First-principles data

crystal	space group	system	theory	result
monoclinic HfO2	P21/c	+2% uniaxial strain along [001]	OFR2	elastic strain energy 2.812 meV/atom; σ_uniaxial (tensile > 0) 4.360 GPa
Y2ScInN4	Cmmm	biaxial ε_∥ = +1.2%, (001) plane	GGA-PBEsol	elastic strain energy 4.451 meV/atom; average in-plane stress (tensile positive) 4.435 GPa
B7P2As3Sb2	R3m	biaxial ε_∥ = +3.6%, (11-20) plane	GFN1-xTB (tight binding)	elastic strain energy 36.46 meV/atom; average in-plane stress (tensile positive) 11.10 GPa
Y2LuAlO6	R-3	+2% biaxial strain in the (10-10) plane	r²SCAN	elastic strain energy 8.526 meV/atom; average in-plane stress (tensile positive) 5.518 GPa
Na2LiTlI4	Cmmm	biaxial ε_∥ = +0.5%, (010) plane	DFT-LDA	elastic strain energy 0.255 meV/atom; average in-plane stress (tensile positive) 0.254 GPa
CsKRb2Mg4P4	I4mm	+2% biaxial strain in the (100) plane, other dimensions held	DFT-LDA	elastic strain energy 4.640 meV/atom; average in-plane stress (tensile positive) 1.350 GPa
zinc silicate (Zn2SiO4)	I-42m	[001] axis strained uniaxially by +1%	mBEEF	elastic strain energy 0.105 meV/atom; σ_uniaxial (tensile > 0) 0.436 GPa
Ga3AlN2P2	Cm	+1.5% axial strain along [010] at fixed cross-section	AM05	elastic strain energy 2.324 meV/atom; σ_uniaxial (tensile > 0) 3.077 GPa
Au3Ag4	Immm	+2.4% uniaxial strain along [010]	EAM (force field)	elastic strain energy 1.557 meV/atom; σ_uniaxial (tensile > 0) 1.255 GPa
CsTlO2	R-3m	-0.75% biaxial strain in the (0001) plane	GGA-PBEsol	elastic strain energy 1.272 meV/atom; average in-plane stress (tensile positive) -1.323 GPa
RbKAlF5	Pmmm	applied [010]–[100] shear of +1.5%	SevenNet-0 (machine-learned potential)	elastic strain energy 0.123 meV/atom; σ_shear 0.145 GPa
ordered Ga0.25Al0.75N	P-4m2	biaxial ε_∥ = -3.6%, (001) plane	rSCAN	elastic strain energy 27.46 meV/atom; average in-plane stress (tensile positive) -12.26 GPa